Simulation summary

formula, symmetry, system, theory, result
monoclinic NiRu3W2, No. 8, "+2.4% biaxial strain in the (100) plane, other dimensions held", r2SCAN, density of electronic states g(E) within roughly 0.2 eV on either side of the Fermi level 1.063 states/eV per atom; strain energy E_s 30.29 meV/atom; half-trace of the in-plane stress tensor (compression negative) 13.57 GPa
orthorhombic Pt4ScMgSi2, No. 38, -, PBEsol, formation enthalpy -1.0 eV/atom